DFT results

## Fr2MnV2O6Br2 (space group Cmm2)
r2SCAN+U results
per-atom electron population of the occupied Mn(3d) states: 5.2
Mn 3d-band center vs. VBM (occupied states): -2.48 eV
per-atom electron population of the occupied V(3d) states: 2.9
V 3d-band center vs. VBM (occupied states): -4.10 eV
per-atom electron population of the occupied O(2p) states: 4.8
O 2p-band center vs. VBM (occupied states): -3.19 eV

## AgCrSnS₄ (space group Imma, orthorhombic)
DFT-r2SCAN results
magnetization M: 0.0 μ_B/atom

## MgAl₂ (space group I4₁/amd, tetragonal)
DFT-r2SCAN results
⟨q_Bader⟩(Mg): 1.51 e
⟨q_Bader⟩(Al): -0.76 e

## Cs₄CdP₂ (space group R-3m, rhombohedral)
r2SCAN+rVV10 results
EFG tensor eigenvalue V_zz for Cd: -33.4 ×10²¹ V/m²
Cd-site field-gradient asymmetry parameter: 0.00
EFG tensor eigenvalue V_zz for P: 3.98 ×10²¹ V/m²
P-site field-gradient asymmetry parameter: 0.00

## BaMg₃Pd₂ (space group Cmcm, orthorhombic)
DFT-r2SCAN results
colour parameter L*: 82
colour parameter a*: 3
b* value: 8
metric chroma C*_ab: 9

## Li₆TcO₆ (space group P-1, triclinic)
DFT-r2SCAN results
m(Tc): 0.53 μ_B

## MnSiF₆ (space group R-3, rhombohedral)
r2SCAN+U results
elastic stiffness constant C11: 57.0 GPa
elastic stiffness constant C12: -11.5 GPa
elastic stiffness constant C13: 25.3 GPa
elastic stiffness constant C33: 85.8 GPa
elastic stiffness constant C44: 48.3 GPa
elastic stiffness constant C14: -23.0 GPa

## Am2Ru2O7 (space group Fd-3m)
DFT-r2SCAN results
magnetization M: 0.9 μ_B/atom

## TbTmS2Cl2 (space group Pmm2)
r2SCAN+rVV10 results
enthalpy of formation: -2.5 eV per atom

## Sc₃GeS₂ (space group P-3m1, trigonal)
DFT-r2SCAN results
minimum scandium–sulfur bond distance d_min: 2.63 angstrom
minimum scandium–germanium bond distance d_min: 2.66 angstrom

## Ru4Si3 (space group Pnma)
DFT-r2SCAN results
enthalpy of formation: -0.6 eV per atom

## Sc₄AuGaC₂ (space group P-6m2, hexagonal)
DFT-r2SCAN results
reflectivity (450 nm): 52 %
reflectivity (550 nm): 54 %
reflectivity (633 nm): 49 %
reflectivity (650 nm): 47 %